{"compound": "SrAlB3O6F2", "space_group": "P21/c", "method": "HSE06 hybrid DFT", "theoretical E_g [eV]": 7.8}